Calculated properties

[HSE06-D3(BJ)//r2SCAN+rVV10] amorphous SiO2 with 4.1 OH per nm², reaction O-[C3H9Si]* + Mo(NMe2)4 → O-Mo(NMe2)3* + [C3H9Si]NMe2 (Mo(NMe2)4 = tetrakis(dimethylamido)molybdenum) at a full inhibitor layer of (dimethylamino)trimethylsilane (bound by SiMe3(NMe2) + H* → SiC3H9* + C2H7N; 2.8 per nm²), 1.45 nm² cell (remark: not checked against measurements; one patch of a glass that a learned potential made; the slab has a lower form): ΔE‡ relative to the separated reactants = 2.59 eV, reaction barrier from the adsorbed state = 3.17 eV, ΔE_rxn (separated reactants → separated products) = 0.05 eV
[optB88-vdW//r2SCAN+rVV10] amorphous Si₃N₄ with surface densities of 4.3 NH₂ and 4.3 NH per nm², reaction [C4H8O]* + Mo(CO)6 → [C4H8O]Mo(CO)5* + CO at a full inhibitor layer of butanal (bound by butanal → C4H8O*; 0.9 per nm²), 1.16 nm² of surface per supercell (remark: not checked against measurements; a higher saddle may lie on the way; from a constrained structure, not a true saddle; its edge-sharing tetrahedra may be unusually reactive; one patch of a glass that a learned potential made; the slab has a lower form): ΔE‡ relative to the separated reactants = 1.69 eV, reaction barrier from the adsorbed state = 2.44 eV
[optB88-vdW//r2SCAN+rVV10] bare Ru(0001), reaction HfCl4 → HfCl3* + Cl* at a full inhibitor layer of bis(dimethylamino)dimethylsilane (bound by SiMe2(NMe2)2 → SiC6H17N2* + ½ H2; 1.9 per nm²), 1.57 nm² cell (remark: not checked against measurements; an unconfirmed saddle; the inhibitors move aside, over an unknown barrier): ΔE‡ relative to the separated reactants = -0.40 eV, reaction barrier from the adsorbed state = 0.46 eV, ΔETS, inhibited minus uninhibited surface, each at its best site = 1.85 eV
[r2SCAN+rVV10] clean W(110) surface, reaction Hf(NMe2)4 → Hf(NMe2)3* + NMe2* (Hf(NMe2)4 = tetrakis(dimethylamido)hafnium) at a full inhibitor layer of ethanethiol (bound by EtSH → C2H5S* + ½ H2; 6.1 per nm²), 1.48 nm² of surface per supercell (remark: not checked against measurements; from a constrained structure, not a true saddle; the inhibitors move aside, over an unknown barrier): ΔE‡ relative to the separated reactants = 3.15 eV, reaction barrier from the adsorbed state = 3.70 eV, ΔETS, inhibited minus uninhibited surface, each at its best site = 6.73 eV